HSE06 hybrid DFT run on a Si dangling bond (backed by three O) with B in place of the Si near the interface of SiO2 on Si0.75Ge0.25(001) strained to Si, 3.6 Å into the amorphous SiO2 from interface 2 (remark: one site in one model; shallow levels aren't counted) finished: thermodynamically stable charge state for all Fermi levels in the Si0.75Ge0.25 gap = 0.00 e
r2SCAN-D4/SMD//B3LYP-D4 with 12 explicit outer waters run on aqueous equilibrium [Ag(C2H4NO2)(H2O)2] + C2H4NO2⁻ ⇌ [Ag(C2H4NO2)2]⁻ + 2 H2O, ligand, in any protonation state: glycinate (remark: the same calculation in ωB97M-V/SMD missed its lab check; the method's mean absolute error on like measurements is 2.9 log units) finished: log10 K_assoc at T = 25 °C = 6.3